First-principles data

When MoTe2 on WSeS is calculated with r²SCAN+rVV10, the binding energy is 17.4 meV/Å², the spacing is 3.64 Å and the interface dipole is -0.0743 eV. When a vertical SnO/PbFI heterostructure of monolayers is calculated with r²SCAN+rVV10, the binding energy is 9.23 meV/Å², the spacing is 4.01 Å and the interface dipole is 0.0853 eV. We ran r²SCAN+rVV10 on a vertical HfSSe/HfS<sub>2</sub> heterostructure of monolayers and found that its binding energy is 13.8 meV/Å², its spacing is 3.36 Å and its interface dipole is -0.00449 eV. When a vertical MoSeS/HfSeS heterostructure of monolayers is calculated with r²SCAN+rVV10, the binding energy is 15.4 meV/Å², the spacing is 3.36 Å and the interface dipole is 0.0150 eV. We ran r²SCAN+rVV10 on a vertical W<sub>0.75</sub>Mo<sub>0.25</sub>Te<sub>2</sub>/ZrS<sub>2</sub> heterostructure of monolayers (remark: unreliable, as it has next to no gap) and found that its binding energy is 15.9 meV/Å², its spacing is 3.59 Å and its interface dipole is -0.298 eV. We ran r²SCAN+rVV10 on a vertical PbI<sub>2</sub>/GeSe heterostructure of monolayers and found that its binding energy is 12.8 meV/Å², its spacing is 3.46 Å and its interface dipole is -0.0914 eV. We ran r²SCAN+rVV10 on a vertical MgI<sub>2</sub>/HfNCl heterostructure of monolayers and found that its binding energy is 10.5 meV/Å², its spacing is 3.55 Å and its interface dipole is 0.0349 eV. When a vertical Bi<sub>2</sub>Te<sub>2</sub>Se/SnS<sub>2</sub> heterostructure of monolayers is calculated with r²SCAN+rVV10, the binding energy is 13.0 meV/Å², the spacing is 3.49 Å and the interface dipole is -0.0909 eV.